monoclinic zirconium dioxide, Sr(Zr) center, charge -1, spin 1/2, about C1 symmetry, nucleus: Sr with 7 O at 2.29 to 2.49 Å, part of the defect, 2.38 Å from the atom with the most spin; HSE06 (remark: this charge is never the stable one); local spin population from Voronoi analysis: 0.017 electrons; local s-channel spin population (PAW-sphere projection): 0.007 electrons; p-orbital spin population in the atom's PAW sphere: 0.010 electrons; integrated d spin density inside the atomic PAW sphere: 0.009 electrons; Nf↑ − Nf↓ in the atom's PAW sphere: 0.002 electrons
4H-SiC (P63mc), Al on Si's site next to Al on Si's site, 4H polytype, charge -1, spin 1/2, on the hexagonal site of Si and the hexagonal site of Si, about Cs symmetry, nucleus: C with 4 Si at 1.87 to 1.89 Å, 2.99 Å from the atom with the most spin, mean of 2 alike; r²SCAN on HSE06 geometries; local spin population from Voronoi analysis: 0.022 electrons